Calculated properties

Formula & System & Theory & Remark & c-axis spontaneous polarization, half the polarization change on switching [μC/cm2] \\
\hline
wz-ZnO with Sc and compensating vacancies on 8.33% and 4.17% of the cation lattice sites, respectively & zero stress, single Zn$_{42}$Sc$_{4}$O$_{48}$ SQS, homogeneous polarization switching via the nonpolar h-BN-like phase & r²SCAN & - & 76.0 \\
O-doped wurtzite AlN with O on 6.25% of anion sites and charge-compensating vacancies on 2.08% of cation sites & (0001) film at -3% biaxial strain, Al47N45O3 cell, uniform polarization reversal through the layered hexagonal structure & r²SCAN & - & 145.1 \\
wurtzite AlN with Ga on 16.7% of the cation sites and Y on 16.7% of the cation sites & stress-free, one quasi-random Al32Ga8Y8N48 cell, uniform polarization reversal through the layered hexagonal structure & r²SCAN & - & 120.4 \\
yttrium-doped wurtzite AlN (33.3% of cation sites) & (0001) thin film, in-plane biaxial strain +3%, one Al$_{32}$Y$_{16}$N$_{48}$ quasirandom supercell, homogeneous ferroelectric switching along the path through the planar h-BN-like configuration & r²SCAN & - & 89.1 \\
polar orthorhombic (Pca21) Hf$_{0.5}$Zr$_{0.5}$O$_{2}$ & (101)-oriented film at +1% epitaxial strain, biaxial, one Hf$_{16}$Zr$_{16}$O$_{64}$ special quasirandom structure, uniform switching in which polar layers become spacers and vice versa & r²SCAN & not checked against measurements & 49.3 \\